First-principles data

Crystal & Method & Remark & Nearest-neighbour distance to N at the preferred adsorption site [Å] & z$_{ad}$ − z$_{top}$(clean) at the lowest-energy site [Å] & Bader partial charge at the energetically preferred site [e] & abs(m$_s$) of the adatom from Hirshfeld partitioning, lowest-energy adsorption site [μB] \\
\hline
single V adatom, θ-TaN(0001) with full NH coverage in place of the next N & rev-vdW-DF2 & an idealized termination & 1.89 & -0.05 & 1.15 & 1.56 \\
a single Ag adatom on monolayer h-BN under 3% of biaxial tension & r²SCAN+rVV10 & - & 2.65 & 2.64 & -0.01 & 0.84 \\